Simulation summary

* BaNbSbO6 (P-31c), interstitial O, in the growth that favours it most: r²SCAN with HSE06 band edges formation energy (E_F = E_g/2) 1.77 eV
* AgCu2PS4 (I-42m), Cu vacancy, in the growth that favours it most: r²SCAN with HSE06 band edges formation energy (E_F = E_g/2) -0.60 eV
* tetragonal Al2MoO6 (No. 136), fluorine dopant on an oxygen site, Wyckoff position 4f (0.3, 0.3, 0), growth conditions most favorable for the defect: r²SCAN with HSE06 band edges (remark: further charges may be stable; Its formation energy is below zero at every Fermi level, so either the crystal takes up this defect in bulk, or a competing phase that would limit it isn't listed) formation energy (E_F = E_g/2) -0.93 eV
* orthorhombic Al2Mo3O12, interstitial aluminum, at the chemical potential limit most favorable to the defect: r²SCAN with HSE06 band edges (remark: further charges may be stable) formation energy (E_F = E_g/2) 2.40 eV
* beta-NaGaO2, gallium vacancy, at the chemical potential limit most favorable to the defect: r²SCAN with HSE06 band edges (remark: further charges may be stable) formation energy (E_F = E_g/2) 5.02 eV
* orthorhombic CuScHfS4 (No. 74), scandium on the copper site, at the chemical potential limit most favorable to the defect: r²SCAN with HSE06 band edges (remark: further charges may be stable) formation energy (E_F = E_g/2) -0.47 eV
* triclinic Ba8Al10O5(BO3)12 (No. 2), magnesium dopant on an aluminum site, 2i site, fractional coordinates 0.4, 0.37, 0.19, growth regime where this defect forms most readily: r²SCAN with HSE06 band edges (remark: further charges may be stable) formation energy (E_F = E_g/2) -0.04 eV
* tetragonal Ga2GeTe (No. 122), silicon dopant on a gallium site, at the chemical potential limit most favorable to the defect: r²SCAN+rVV10 with HSE06 band edges formation energy (E_F = E_g/2) 1.17 eV
* hexagonal ZnSe, selenium vacancy, at the chemical potential limit most favorable to the defect: r²SCAN with HSE06 band edges formation energy (E_F = E_g/2) 2.04 eV
* cassiterite (SnO2), gold dopant on a tin site, at the chemical potential limit most favorable to the defect: r²SCAN with HSE06 band edges (remark: further charges may be stable) formation energy (E_F = E_g/2) 2.73 eV
* Cd2ZnSe2S (Cmc21), N on S's site, in the growth that favours it most: r²SCAN+rVV10 with HSE06 band edges (remark: further charges may be stable) formation energy (E_F = E_g/2) 2.20 eV
* pyrite-type FeSe2, antimony dopant on a selenium site, at the chemical potential limit most favorable to the defect: r²SCAN with HSE06 band edges formation energy (E_F = E_g/2) 2.21 eV